Simulation summary

SnHPO3 (space group Cc)
functional: r²SCAN+rVV10, calibrated
¹¹⁹Sn Mössbauer isomer shift: 3.29 mm/s